Experimentally, Ga0.8Al0.2As (alloy, F-43m) has a band gap of 1.7 eV (film, host layers of quantum well solar cell).
Q: What does HSE06@PBE give for orthorhombic ordered Ga$_{0.8}$Al$_{0.2}$As (Imm2, No. 44) (-2.25% uniaxial strain along [100])?
A: The computed bandgap energy is 1.41 eV.